DFT results

Calculations on F vacancy in CsSbF4 (space group Pbam) (site 4g at 0.11 0.72 0) with HSE06 yield a donor level (+/0) above E_v of 3.91 eV, a donor ionization energy (+/0) of 1.93 eV, an acceptor ionization energy (0/-) of 4.08 eV and an acceptor level (0/-) below E_c of 1.77 eV. Calculations on a Mg–Zr defect pair (MgHf–ZrHf) in ferroelectric orthorhombic HfO2 with HSE06 (remark: the host may rearrange around Mg_Hf(0)) yield an association energy for neutral pair from neutral constituents (> 0 is attractive) of 0.53 eV. Calculations on a Ti–vacancy defect pair (TiMg–VO) in MgO with r²SCAN yield an association energy for Ti_Mg^•• + V_O^• -> (Ti_Mg–V_O)^••• (> 0 is attractive) of -0.95 eV, an association energy for Ti_Mg^• + V_O^• -> (Ti_Mg–V_O)^•• (> 0 is attractive) of -0.12 eV, an association energy for Ti_Mg^• + V_O^× -> (Ti_Mg–V_O)^• (> 0 is attractive) of 0.33 eV and an association energy for Ti_Mg^× + V_O^× -> (Ti_Mg–V_O)^× (> 0 is attractive) of 0.72 eV. Calculations on an As-on-Se antisite (AsSe) in SrLaAsSe (space group R3m) with DD-RSH-CAM yield an acceptor ionization energy (0/-) of 0.03 eV and an acceptor level (0/-) below E_c of 1.43 eV. Calculations on a Se vacancy (VSe) in Ge3TeSe2 (space group P3m1) (Wyckoff position 1c at (2/3, 1/3, 0.12)) with r2SCAN+rVV10 with HSE06 band edges (remark: further charges may be stable) yield a PL FWHM (300 K, hole capture, initial charge +1) of 0.24 eV. Calculations on Au migration by the interstitial mechanism in AlN (wurtzite, charge -1) with RPA+ on r2SCAN's orbitals (remark: this method missed its lab check) yield a diffusion barrier in the (0 0 1) plane of 0.55 eV. With r²SCAN, we obtain for the (1 1 0) surface plane of Ag3(NO3)2(N3) (space group Cmc2_1) (O-terminated, with O, N (out of AgNO), AgO (out of AgNO) and AgNO2 beneath) a direction-averaged surface stress (tensile positive) of -0.2 N/m. With r2SCAN with HSE06 band edges, we obtain for a Pt-on-Ca antisite (PtCa) in Ca2PtSnO6 (space group P2_1/c) (at the allowed chemical potentials that minimize its formation energy) (remark: further charges may be stable) a formation energy (E_F = E_g/2) of 2.59 eV. With HSE06, we obtain for a N–vacancy defect pair (NP–VIn) in InP (remark: the host may rearrange around N_P–v_In(+5); N_P–v_In(+3) can rearrange into a lower defect; the host may rearrange around N_P–v_In(+3); N_P–v_In can rearrange into a lower defect; at or just beyond a band edge in HSE06) a transition level (5+/3+) above E_v of 0.01 eV and a transition level (5+/3+) below E_c of 1.35 eV. Calculations on a Zn vacancy (VZn) in CuZn3InS5 (space group P1) (1a site, fractional coordinates 0.99, 0.4, 0.79, growth limit where the defect forms most readily) with r2SCAN with HSE06 band edges (remark: further charges may be stable) yield an energy of formation for net charge +2 with the electron chemical potential at the VBM of 2.60 eV, an energy of formation for net charge +1 with the electron chemical potential at the VBM of 3.05 eV, an energy of formation for net charge 0 with the electron chemical potential at the VBM of 2.10 eV, an energy of formation for net charge -1 with the electron chemical potential at the VBM of 2.11 eV and an energy of formation for net charge -2 with the electron chemical potential at the VBM of 2.89 eV. With r2SCAN with HSE06 band edges, we obtain for N substituting for O (NO) in Li4UO5 (space group I4/m) (2b lattice site, (x, y, z) = (0, 0, 0.5), growth limit where this defect forms most easily) a formation energy (E_F = E_g/2) of 3.02 eV. Calculations on the (0 0 1) surface plane of Ba3Si4 (space group P4_2/mnm) (terminated by half a plane of Ba, with Ba beneath) with r²SCAN yield a γ_surf of 0.7 J/m2.